First-principles data

Se impurity at the Σ5 (310)[001] symmetric tilt grain boundary in face-centered cubic Cu, one solute per 0.81 nm² of GB, occupying the Cu site that is most compressed
functional: r²SCAN
remark: this method missed its lab check
segregation energy relative to a substitutional site in bulk Cu (negative = favorable segregation): -0.77 eV